Calculated properties

Mo2Se3S, 2D slab
functional: MACE-MPA-0 (machine-learned potential)
enthalpy of formation: -0.73 eV per atom

CuBr2 (P21/c)
functional: PBE
enthalpy of formation: -0.32 eV per atom
experimental value: CuBr2 (C2/m): formation enthalpy -139 kJ/mol (298 K)

ZrV2H4 (I41/a)
functional: PBE+D2
remark: doubtful: it includes the strain energy of another functional's geometry
enthalpy of formation: -0.43 eV per atom

PtCu5 (R-3m)
functional: rev-vdW-DF2
remark: doubtful: it includes the strain energy of another functional's geometry
enthalpy of formation: 0.35 eV per atom

TaVN2 (P4/mmm)
functional: TPSS
remark: not the ground state; doubtful: it includes the strain energy of another functional's geometry
enthalpy of formation: -0.98 eV per atom

CoSnN2 (P3m1)
functional: PET-OMat-S (machine-learned potential)
enthalpy of formation: 0.37 eV per atom

LiAlO2 (P63/mmc)
functional: SevenNet-0 (machine-learned potential)
enthalpy of formation: -2.55 eV per atom
experimental value: LiAlO2 (phase not stated): formation enthalpy -3.083 eV/atom (298 K)

SnGeSTe (R3m)
functional: rev-vdW-DF2
enthalpy of formation: -0.31 eV per atom

PbZnSeTe (Pmm2)
functional: PET-OMat-S+D3(BJ) (machine-learned potential)
enthalpy of formation: -0.30 eV per atom

Hf3VAlSi3 (Pm)
functional: LDA
enthalpy of formation: -0.66 eV per atom

Ag2CdPb (Fm-3m)
functional: PET-OMat-S (machine-learned potential)
enthalpy of formation: 0.07 eV per atom

SbAlSe2Te (R3m)
functional: PBE+D3(BJ)
enthalpy of formation: -0.37 eV per atom